First-principles data

We ran HSE on K4Na2AsP (P-6m2) and found that its calculated least direct gap is 0.89 eV and its calculated band gap with spin-orbit coupling is 0.83 eV. When Na2Ba6Mn2Ta2O17 (P-3m1) is calculated with HSE, the calculated least direct gap is 3.47 eV and the calculated band gap with spin-orbit coupling is 3.35 eV. We ran HSE on Li2Ta4O11 (R-3c) and found that its calculated least direct gap is 5.18 eV, its calculated band gap with spin-orbit coupling is 4.89 eV and its calculated least direct gap with spin-orbit coupling is 5.13 eV. We ran HSE on Ag2CdSiSeS3 (Cm) and found that its calculated least direct gap is 2.01 eV and its calculated band gap with spin-orbit coupling is 1.85 eV. We ran HSE on MnTcO4Br (C2/m) and found that its calculated least direct gap is 2.16 eV. We ran r²SCAN on BaAt2O7H2 (C2/c) and found that its calculated least direct gap is 3.81 eV, its calculated band gap with spin-orbit coupling is 3.21 eV and its calculated least direct gap with spin-orbit coupling is 3.25 eV. When FeSbO4 (I-4m2) is calculated with HSE, the calculated least direct gap is 4.04 eV and the calculated band gap with spin-orbit coupling is 4.04 eV. We ran HSE on C9H14CuF3O3S (P-1) and found that its calculated least direct gap is 5.68 eV and its calculated band gap with spin-orbit coupling is 5.60 eV. When Rb2MgMnBr6 (R-3m) is calculated with HSE, the calculated least direct gap is 4.23 eV. We ran r²SCAN on Na6Cu9(PO4)8 (P-1) and found that its calculated least direct gap is 1.39 eV. We ran HSE on Tm2H2BrCl3 (P3m1) (remark: 4f levels left out) and found that its calculated least direct gap is 5.19 eV. When Li2DyTmSe4 (P2/m) is calculated with HSE (remark: 4f levels left out), the calculated least direct gap is 2.41 eV.